DFT results

Formula & Symmetry & Theory & Remark & Energy of mixing from ScSbSe3 and InSbSe3 in the P21/m structure [meV/atom] \\
\hline
InScSb2Se6 & Pm, monoclinic & HSEsol & doubtful: it includes the strain energy of another functional's geometry & 5.908 \\